Calculated properties

monoclinic hafnium dioxide (P2$_1$/c), tin-nitrogen pair (Sn$_\text{Hf}$–N$_\text{O}$), charge 0, spin 1/2, on the O site with 3 Hf at a mean 2.08 Å, about C1 symmetry, nucleus: Sn with 5 O at 2.03 to 2.15 Å and 1 N at 2.06 Å, part of the defect, 2.06 Å from the atom with the most spin by r2SCAN on HSE06 geometries (remark: this charge is never the stable one) => net spin on the atom (in its Voronoi cell) -0.004 electrons
rutile SnO2 (P42/mnm), W on Sn's site, charge +1, spin 1/2, about D2h symmetry, nucleus: Sn with 6 O at 2.06 to 2.11 Å, 3.73 Å from the atom with the most spin, mean of 4 alike by PBEsol on HSE06 geometries (remark: sensitive to the k-mesh) => net spin on the atom (in its Voronoi cell) 0.005 electrons
4H-carborundum, silver atom occupying a silicon lattice site, 4H polytype, charge -1, spin 1, on the hexagonal site of Si, about C3v symmetry, nucleus: Ag with 4 C at 2.13 to 2.15 Å, part of the defect, 2.14 Å from the atom with the most spin by r2SCAN on HSE06 geometries => net spin on the atom (in its Voronoi cell) 0.343 electrons
beta-Si3N4 (P63/m), Hg on Si's site, charge 0, spin 1, about Cs symmetry, nucleus: Si with 4 N at 1.71 to 1.74 Å, 4.19 Å from the atom with the most spin, mean of 2 alike by r2SCAN on HSE06 geometries => net spin on the atom (in its Voronoi cell) -0.002 electrons
monoclinic zirconium oxide, ruthenium atom occupying a zirconium lattice site, charge +1, spin 3/2, about C1 symmetry, nucleus: Zr with 7 O at 2.05 to 2.33 Å, 3.37 Å from the atom with the most spin by r2SCAN on HSE06 geometries => net spin on the atom (in its Voronoi cell) 0.006 electrons
hexagonal lanthanum(III) oxide (P$\bar{3}$m1), silicon-fluorine pair (Si$_\text{La}$–F$_\text{O}$), charge +1, spin 1/2, on the O site with 6 La at a mean 2.73 Å, about C1 symmetry, nucleus: La with 7 O at 2.40 to 2.86 Å, 3.8 Å from the atom with the most spin by r2SCAN on HSE06 geometries (remark: this charge is never the stable one; the cell is far too small for this state) => net spin on the atom (in its Voronoi cell) 0.127 electrons
bixbyite indium sesquioxide (Ia$\bar{3}$), fluorine-hafnium pair (F$_\text{i}$–Hf$_\text{In}$), charge +1, spin 1/2, on the In site with 6 O at a mean 2.19 Å, about C1 symmetry, nucleus: In with 6 O at 2.11 to 2.34 Å, 2.34 Å from the atom with the most spin by r2SCAN on HSE06 geometries (remark: a lower, rearranged state exists) => net spin on the atom (in its Voronoi cell) -0.003 electrons
zinc-blende gallium(III) phosphide (F$\bar{4}$3m), phosphorus-on-gallium antisite, charge -1, spin 1/2, about C3v symmetry, nucleus: Ga with 4 P at 2.35 to 2.36 Å, 6.93 Å from the atom with the most spin, mean of 3 alike by DD-PBE0 on HSE06 geometries => net spin on the atom (in its Voronoi cell) 0.004 electrons
wurtzite aluminium nitride, tungsten atom occupying an aluminum lattice site, charge -1, spin 2, about Cs symmetry, nucleus: W with 4 N at 2.03 to 2.17 Å, part of the defect and with the most spin by r2SCAN on HSE06 geometries (remark: sensitive to the k-mesh) => net spin on the atom (in its Voronoi cell) 2.433 electrons
diamond-cubic Ge (Fd-3m), S on Ge's site next to interstitial O, at the measured lattice, charge +1, spin 1/2, about C1 symmetry, nucleus: Ge with 4 Ge at 2.44 to 2.45 Å, 6.08 Å from the atom with the most spin by DD-PBE0 on HSE06 geometries => net spin on the atom (in its Voronoi cell) 0.022 electrons
cubic Y2O3 (Ia-3), Ge on Y's site next to N on O's site, charge +3, spin 1/2, on the Y site with 6 O at a mean 2.28 Å, about C1 symmetry, nucleus: Y with 6 O at 2.18 to 2.42 Å, 3.3 Å from the atom with the most spin by hybrid DFT (HSE06) => net spin on the atom (in its Voronoi cell) 0.005 electrons, net s spin on the atom (in its PAW sphere) 0.001 electrons, net p spin on the atom (in its PAW sphere) 0.005 electrons, net d spin on the atom (in its PAW sphere) 0.003 electrons, net f spin on the atom (in its PAW sphere) 0.002 electrons
wurtzite GaN (P63mc), F on N's site next to In on Ga's site, charge +1, spin 1/2, about Cs symmetry, nucleus: Ga with 4 N at 1.93 to 1.95 Å, 3.26 Å from the atom with the most spin, mean of 2 alike by hybrid DFT (HSE06) (remark: this charge is never the stable one) => net spin on the atom (in its Voronoi cell) 0.005 electrons, net s spin on the atom (in its PAW sphere) 0.002 electrons, net p spin on the atom (in its PAW sphere) 0.002 electrons, net d spin on the atom (in its PAW sphere) 0.002 electrons
α-quartz silicon dioxide (P3$_2$21), zirconium-carbon pair (Zr$_\text{Si}$–C$_\text{O}$), charge +1, spin 1/2, about C1 symmetry, nucleus: Si with 3 O at 1.60 to 1.72 Å and 1 C at 1.82 Å, 1.82 Å from the atom with the most spin by PBEsol on HSE06 geometries (remark: a lower, rearranged state exists) => net spin on the atom (in its Voronoi cell) 0.039 electrons
zircon-type hafnium orthosilicate, vacancy-silicon pair (V$_\text{O}$–Si$_\text{Hf}$), charge +1, spin 1/2, about Cs symmetry, nucleus: Si with 5 O at 1.69 to 1.98 Å and 1 Si at 2.54 Å, part of the defect, 4.28 Å from the atom with the most spin by PBEsol on HSE06 geometries (remark: this charge is never the stable one) => net spin on the atom (in its Voronoi cell) 0.011 electrons
HfZrO4 (Pc), W on Hf's site next to a vacancy of Zr, polar orthorhombic phase, Hf and Zr in alternate (001) planes, charge -1, spin 1/2, about C1 symmetry, nucleus: Zr with 7 O at 2.04 to 2.31 Å, 3.22 Å from the atom with the most spin by PBEsol on HSE06 geometries (remark: this charge is never the stable one) => net spin on the atom (in its Voronoi cell) -0.003 electrons
wurtzite zinc(II) oxide (P6$_3$mc), platinum atom occupying a zinc lattice site, charge -1, spin 1/2, about Cs symmetry, nucleus: Zn with 4 O at 1.98 to 1.99 Å, 2.85 Å from the atom with the most spin, mean of 2 alike by hybrid DFT (HSE06) => net spin on the atom (in its Voronoi cell) 0.026 electrons, net s spin on the atom (in its PAW sphere) -0.001 electrons, net d spin on the atom (in its PAW sphere) 0.008 electrons